First-principles data

- ordered W1.5Mo0.5Si in Fmm2, No. 42, in the Ta3MoSi2 lattice: LDA N(E) within ~0.2 eV of E_F 0.691 states/eV per atom
- Co2MgSi in Fm-3m, No. 225: vdW-DF enthalpy of formation -0.23 eV/atom
- VWZn in P3m1, No. 156: MACE-MPA-0 (machine-learned potential) (remark: without LO-TO splitting) top zone-centre optical mode 217 1/cm
- PdCdCu3 in C2/c, No. 15: r²SCAN average nearest-neighbor distance at the 12-coordinate Cd site 2.708 Å